First-principles data

At the rev-vdW-DF2 level, an ordered monolayer of the carboxylic acid C12H24O2 (R-COOH → RCOO* + H*, R = undecyl, H* on a surface anion) on pristine m-HfO2(-111) (areal density 4.58 nm⁻², 2-molecule supercell) (remark: this kind of calculation missed its lab check; such changes were mostly too negative) shows a change in work function on coating (the step in the vacuum level, with no band bending) of -1.42 eV.

According to harmonic transition-state theory on optB88-vdW//rev-vdW-DF2, the reaction Ru(PhEt)(chd)* + O* → Ru(chd)* + cyclo[C(CH2CH3)(O)CHCHCHCHCH]* on Ru(0001) (PhEt: ethylbenzene, chd: 1,3-cyclohexadiene) (remark: the same calculation in rev-vdW-DF2 missed its lab check on barriers; the path may rise further; only an estimate, as no saddle converged) has a log10 of the forward rate constant in s⁻¹ (200 °C, per site at unit coverages) of -6.9, a log10 of the forward rate constant in s⁻¹ (300 °C, per site at unit coverages) of -3.3, a log10 of the forward rate constant in s⁻¹ (400 °C, per site at unit coverages) of -0.7 and a log10 of the backward rate constant in s⁻¹ (300 °C, per site at unit coverages) of -12.6.

At the transition-state theory on ωB97M(2)//PBE0-D3(BJ) level, the gas-phase reaction GaH2(OiPr) → GaH2(OH) + propene (remark: not checked against measurements) shows a log10 of the high-pressure rate constant in s⁻¹ (200 °C) of -14.9, a log10 of the high-pressure rate constant in s⁻¹ (300 °C) of -9.9 and a log10 of the high-pressure rate constant in s⁻¹ (400 °C) of -6.3.

At the DFT (r2SCAN) level, an O atom (bonded to 2 In and 1 Ga; 3.90 Å from the defect) (the lower in shift of 2 such) at interstitial H (charge -1; as H on metal; nearest metals Ga at 1.5 Å, In at 3.0 Å, Ga at 3.2 Å, Ga at 3.4 Å and Ga at 3.5 Å) in low-density amorphous InGaZnO4 (4.75 g/cm³) (remark: not checked against measurements; a learned potential made the glass; usually not the lowest form at this charge; without the cell's charged background, about 0.2 eV higher per unit of positive charge; with the core hole its sign may differ) shows an initial-state O 1s binding-energy shift (relative to its element's mean in the defect-free film) of -0.53 eV and an initial-state O 1s binding-energy shift (relative to the same atom without the defect) of -0.05 eV.

According to PBE0-D3(BJ)//ωB97X-D3(BJ), gaseous NiMe⁺ (triplet, cation of: methylnickel) (remark: the singlet is spin-contaminated, so the true gap is probably about twice this) has an electronic energy of the singlet relative to the triplet of 0.48 eV.

At the RPBE//rev-vdW-DF2 level, loss of one H atom from adsorbed HCHO to the surface, forming HCO* and H*, on Si-terminated NiSi2(111) shows an activation barrier from the adsorbed reactant of 1.44 eV and an energy of the transition state relative to the gas-phase reactant of 0.54 eV.

According to ωB97M-V//ωB97X-D3(BJ), gaseous Mo(NtBu)2F2 (name: bis(tert-butylimido)difluoromolybdenum) (remark: not checked against measurements) has a vertical ionization energy of 8.95 eV, an adiabatic ionization energy of 8.23 eV, a vertical electron affinity of 0.22 eV, an adiabatic electron affinity of 1.30 eV and an anion vertical detachment energy of 2.01 eV.

According to CCSD(T)//ωB97X-D3(BJ), the gas-phase reaction Co(CH2CHCH2)(CO)3 + CH3OH → Co(CH3O)(CO)3 + CH3CHCH2 (remark: the same calculation in ωB97M-V missed its lab check on transition metals' reaction enthalpies; a large T1 diagnostic) has a reaction enthalpy at 298 K of 93.0 kJ/mol.